DFT results

DD-PBE0 on HSE06 geometries run on zinc-blende GaAs [F-43m], C on As's site next to Ga on As's site, charge 0, spin 1/2, about Cs symmetry, nucleus: As with 4 Ga at 2.46 to 2.48 Å, 3.79 Å from the atom with the most spin, mean of 2 alike (remark: probably depends on the cell's size) finished: arsenic-75 quadrupolar coupling constant CQ = 28.1 MHz, site spin magnetisation (Voronoi-cell integration) = 0.027 electrons